Computed values

crystal & symmetry & method & result \\
\hline
orthorhombic SrLaRh2O6 (strontium lanthanum rhodium oxide) & Pmn21 & r²SCAN & nearest-neighbour bond length d(Rh–O) 2.02 Å; nearest-neighbour bond length d(La–O) 2.38 Å; nearest-neighbour bond length d(Sr–O) 2.42 Å \\
triclinic C18H30N4S2 & P-1 & r2SCAN+rVV10 & nearest-neighbour bond length d(C–H) 1.08 Å; nearest-neighbour bond length d(C–N) 1.32 Å; closest C–C contact distance 1.37 Å; nearest-neighbour bond length d(C–S) 1.75 Å \\
tetragonal B2CFe2Y & I4/mmm & r²SCAN & nearest-neighbour bond length d(B–C) 1.47 Å; nearest-neighbour bond length d(Fe–B) 2.19 Å; nearest-neighbour bond length d(Y–C) 2.47 Å \\
monoclinic Sr2Au5Sn2 intermetallic & C2/m & r²SCAN & nearest-neighbour bond length d(Au–Sn) 2.73 Å; closest Au–Au contact distance 2.74 Å; nearest-neighbour bond length d(Sr–Au) 3.22 Å \\
triclinic C16H24N6O6S2 & P-1 & r2SCAN+rVV10 & nearest-neighbour bond length d(H–N) 1.01 Å; nearest-neighbour bond length d(C–H) 1.08 Å; nearest-neighbour bond length d(C–N) 1.33 Å; closest C–C contact distance 1.38 Å; nearest-neighbour bond length d(O–S) 1.46 Å \\
tetragonal Hf2NbCo intermetallic & P4/mmm & r²SCAN & nearest-neighbour bond length d(Hf–Co) 2.74 Å; nearest-neighbour bond length d(Hf–Nb) 3.01 Å \\
Ca2Ag2In & C2/c & r²SCAN & closest Ag–Ag contact distance 2.76 Å; nearest-neighbour bond length d(Ag–In) 2.87 Å; nearest-neighbour bond length d(Ca–Ag) 3.14 Å \\
trigonal ZnMnCl6 (zinc manganese chloride) & P-31m & r2SCAN+U+rVV10 & nearest-neighbour bond length d(Mn–Cl) 2.30 Å; nearest-neighbour bond length d(Zn–Cl) 2.44 Å \\
monoclinic ClLi5S2 & P21/c & r²SCAN & nearest-neighbour bond length d(Li–S) 2.38 Å; nearest-neighbour bond length d(Li–Cl) 2.39 Å \\
monoclinic As2La6S3Te & C2/m & r2SCAN+rVV10 & nearest-neighbour bond length d(La–S) 2.90 Å; nearest-neighbour bond length d(La–As) 3.03 Å; nearest-neighbour bond length d(La–Te) 3.18 Å \\
MgNi2Sn2 & Pmmn & r²SCAN & nearest-neighbour bond length d(Ni–Sn) 2.56 Å; nearest-neighbour bond length d(Mg–Ni) 2.65 Å \\
tetragonal Ti4Pd5Zn intermetallic & P4/mmm & r²SCAN & nearest-neighbour bond length d(Pd–Zn) 2.65 Å; nearest-neighbour bond length d(Ti–Pd) 2.76 Å \\
GdIrGe & Pnma & r²SCAN & nearest-neighbour bond length d(Ir–Ge) 2.54 Å; nearest-neighbour bond length d(Gd–Ge) 3.01 Å \\
Sn4Bi3 & R-3m & r2SCAN+rVV10 & nearest-neighbour bond length d(Sn–Bi) 3.08 Å \\
monoclinic CsCu3TiS4 (cesium copper titanium sulfide) & P21/m & r²SCAN & nearest-neighbour bond length d(Ti–S) 2.22 Å; nearest-neighbour bond length d(Cu–S) 2.28 Å; nearest-neighbour bond length d(Cs–S) 3.60 Å \\
monoclinic Ca3I3P & P21/m & r2SCAN+rVV10 & nearest-neighbour bond length d(Ca–P) 2.82 Å; nearest-neighbour bond length d(Ca–I) 3.10 Å \\